First-principles data

With DFT (r2SCAN), we obtain for Th2Ru6C5 in P4/mbm a colour CIELAB (L*) of 76, a colour CIELAB (a*) of 3, a colour CIELAB (b*) of 2 and a colour CIELAB (C*) of 4.
Calculations on Nb3Ni4As4 in Pm with DFT (r2SCAN) yield a states at the Fermi level per eV per atom of its element (Nb 4d) of 1.02, a states at the Fermi level per eV per atom of its element (Ni 3d) of 0.55, a states at the Fermi level per eV per atom of its element (As 4s) of 0.017 and a states at the Fermi level per eV per atom of its element (As 4p) of 0.18.
Calculations on CaPtP in P2_13, No. 198 with DFT (r2SCAN) yield an electrons per atom (filled shells, Pt 5d) of 9.0, a band centre from the Fermi level (filled shells, Pt 5d) of -4.08 eV, an electrons per atom (filled shells, P 3p) of 4.1 and a band centre from the Fermi level (filled shells, P 3p) of -4.28 eV.
With DFT (r2SCAN), we obtain for ZnSnF4 in C2/c, No. 15 a nearest neighbours (Zn–F) of 1.99 Å and a nearest neighbours (Sn–F) of 2.17 Å.
With DFT (r2SCAN), we obtain for Hf3V8Al in R3m, No. 160 a net moment of 0.07 μB per atom.
With r2SCAN+rVV10, we obtain for C16H14CuO6 in P2_1/c, No. 14 a bulk over shear modulus of 1.96, a longitudinal sound speed of 4.07 km/s, a transverse sound speed of 2.24 km/s, a mean sound speed of 2.50 km/s, a Debye temperature of 356 K and a minimum lattice thermal conductivity of 1.1 W/(m K).
With r2SCAN+rVV10, we obtain for Sr2RhGe in R3m, No. 160 an electrons per atom (filled shells, Rh 4d) of 8.7, a band centre from the Fermi level (filled shells, Rh 4d) of -2.36 eV, an electrons per atom (filled shells, Ge 4s) of 1.6, a band centre from the Fermi level (filled shells, Ge 4s) of -8.77 eV, an electrons per atom (filled shells, Ge 4p) of 3.3 and a band centre from the Fermi level (filled shells, Ge 4p) of -2.71 eV.
Calculations on BaMnRhAs2 in I-4m2 with DFT (r2SCAN) yield a log moment slope with log volume of 0.45 and a hydrostatic bulk modulus of 64.8 GPa.